Calculated properties

MACE-MPA-0 (machine-learned potential) run on monoclinic In2CuGa3O6 (space group C2/m), +3% biaxial strain in the (001) plane finished: volume per atom = 13 Å³/atom
OFR2 run on tetragonal Ti6Zn2AlIn3 (space group I4mm) finished: E_form = -0.2 eV atom⁻¹